DFT results

- oxygen interstitial close to the SiO₂/Si₃N₄ interface, d = 0.5 Å from interface 2 into a-SiO₂, bonding: 2 Si (q = +2), 2 Si (q = -2): HISS (remark: one site in one model; includes a wider rearrangement of the stack; the defect moves or rebonds away from this site; not converged with the cell's size; the same calculation in HSE06 missed its lab check) transition level above valence band of amorphous Si3N4 (+2/+1) 0.43 eV